First-principles data

Formula  Symmetry  System  Method  Remark  Result
Mg2Co2Ga3  No. 12  -  SevenNet-l3i5 (machine-learned potential)  -  volume 15.6 A^3/atom
CdPb3Se2Te2  No. 160  -  PBEsol  -  ΔE_f -0.42 eV atom⁻¹
Cd3Pb2Se4Te  No. 160  -  r2SCAN  doubtful  conduction-band effective mass 0.24 m0
Cd2Ru3O8  No. 12  -  HSE06  -  net magnetization 0.31 Bohr magnetons per atom
PbCuPt2O6  No. 65  on the lattice of PbPdPt2O6  PBEsol+SOC  doubtful: the average over energy may be far from the value at the Fermi level itself, and can even change the other way  DOS near E_F (about ±0.2 eV) 0.523 states/eV per atom
GaAlPSb  No. 26  -  r2SCAN  -  bulk modulus 68 GPa
In6GaAlN8  P3m1  +2.4% biaxial strain in the (0001) plane, other dimensions held  PBEsol  doubtful: the gap is so narrow that the bands may be inverted  conduction-band effective mass 0.03 m0
Sn4C2TeSe  No. 187  -  SevenNet-l3i5 (machine-learned potential)  doubtful: it relaxed to a cell whose proportions differ from the given one's by over 8%  lowest Γ-point phonon frequency excluding acoustic modes (imaginary reported as negative) -116.6 cm-1